First-principles data

PtGe2 (Fm-3m) by optB86b-vdW (remark: without LO-TO splitting) => highest optical phonon frequency at Γ 163 1/cm